First-principles data

a-InGaZnO4 (cooling rate 3 K/ps), O atom (of a hydroxyl; neighbours Zn at 2.05 Å (which has 5 O), Zn at 2.08 Å (5 O), In at 2.34 Å (5 O); H at 0.973 Å; 0.97 Å from the defect) at interstitial H (charge +1; as a hydroxyl; nearest metals Zn at 2.5 Å, Zn at 2.6 Å, In at 2.7 Å, Zn at 2.9 Å and Zn at 3.0 Å), 1 eV broadening, energies calibrated against the measured ZnO peak | r²SCAN with half a core hole (remark: such values missed their lab check; a learned potential made the glass) | X-ray absorption onset E_onset at the O K edge (0.25 Mb criterion) 533.44 eV | spectral centroid Ec of the oxygen K-edge absorption in the range 528 to 548 eV 539.88 eV | E_peak (O K-edge XAS, peak 1 of 2) 537.2 eV | O K-edge photoabsorption peak location (no. 2 of 2) 544.0 eV
amorphous Ga-Zn oxide (Ga:Zn = 2:1), O atom (neighbours Ga at 1.90 Å (which has 4 O), Ga at 1.90 Å (4 O), Ga at 1.95 Å (4 O); 2.37 Å from the defect) at an O vacancy (charge +2; the missing O was bonded to 2 Ga and 2 Zn; nearest metals Ga at 2.2 Å, Zn at 2.4 Å, Ga at 2.4 Å, Zn at 2.7 Å and Zn at 2.8 Å), 1 eV broadening, energy scale calibrated to ZnO's measured peak | LAK with a full core hole on r²SCAN geometries (remark: such values missed their lab check; a learned potential made the glass) | X-ray absorption onset E_onset at the O K edge (0.25 Mb criterion) 532.24 eV | spectral centroid Ec of the oxygen K-edge absorption in the range 528 to 548 eV 538.71 eV | E_peak (O K-edge XAS, peak 1 of 4) 533.5 eV | O K-edge photoabsorption peak location (no. 2 of 4) 536.8 eV | hν at O K-edge XAS peak 3 of 4 538.7 eV | location of the 4th of 4 maxima in the O K-edge absorption cross-section 540.7 eV
amorphous Ga-Zn oxide (Ga:Zn = 5:1), O atom (neighbours Ga at 1.84 Å (which has 4 O), Ga at 1.87 Å (4 O), Ga at 1.93 Å (5 O)), defect-free, quenched sample 2, 1 eV broadening, energy scale calibrated to ZnO's measured peak | r²SCAN with half a core hole (remark: such values missed their lab check; a learned potential made the glass) | X-ray absorption onset E_onset at the O K edge (0.25 Mb criterion) 532.82 eV | spectral centroid Ec of the oxygen K-edge absorption in the range 528 to 548 eV 539.56 eV | E_peak (O K-edge XAS, peak 1 of 3) 535.9 eV | O K-edge photoabsorption peak location (no. 2 of 3) 541.0 eV | hν at O K-edge XAS peak 3 of 3 544.1 eV
amorphous In-Zn oxide (In:Zn = 5:1), O atom (neighbours In at 2.07 Å (which has 5 O), In at 2.09 Å (5 O), In at 2.12 Å (5 O)), defect-free, quenched sample 7, 1 eV broadening, energy scale calibrated to ZnO's measured peak | LAK with a full core hole on r²SCAN geometries (remark: such values missed their lab check; a learned potential made the glass) | X-ray absorption onset E_onset at the O K edge (0.25 Mb criterion) 531.27 eV | spectral centroid Ec of the oxygen K-edge absorption in the range 528 to 548 eV 537.95 eV | E_peak (O K-edge XAS, peak 1 of 3) 532.8 eV | O K-edge photoabsorption peak location (no. 2 of 3) 535.0 eV | hν at O K-edge XAS peak 3 of 3 537.3 eV
amorphous In-Ga-Zn oxide (In:Ga:Zn = 1:1:4), O atom (neighbours Zn at 1.97 Å (which has 4 O), Zn at 1.98 Å (5 O), In at 2.10 Å (6 O), In at 2.27 Å (5 O)), defect-free, quenched sample 6, 1 eV broadening, energy scale calibrated to ZnO's measured peak | r²SCAN with half a core hole (remark: such values missed their lab check; a learned potential made the glass) | X-ray absorption onset E_onset at the O K edge (0.25 Mb criterion) 531.35 eV | spectral centroid Ec of the oxygen K-edge absorption in the range 528 to 548 eV 538.81 eV | E_peak (O K-edge XAS, peak 1 of 3) 532.9 eV | O K-edge photoabsorption peak location (no. 2 of 3) 537.5 eV | hν at O K-edge XAS peak 3 of 3 539.1 eV
amorphous In-Zn-O with In:Zn = 1:5, O atom (neighbours Zn at 1.91 Å (which has 4 O), Zn at 1.96 Å (4 O), Zn at 2.01 Å (4 O), Zn at 2.24 Å (4 O)), melt-quench model no. 4, without defects, 1 eV smearing, energy calibration from the experimental ZnO peak position | LAK with a full core hole on r²SCAN geometries (remark: such values missed their lab check; a learned potential made the glass) | X-ray absorption onset E_onset at the O K edge (0.25 Mb criterion) 531.57 eV | spectral centroid Ec of the oxygen K-edge absorption in the range 528 to 548 eV 538.36 eV | E_peak (O K-edge XAS, peak 1 of 3) 534.9 eV | O K-edge photoabsorption peak location (no. 2 of 3) 543.5 eV | hν at O K-edge XAS peak 3 of 3 547.2 eV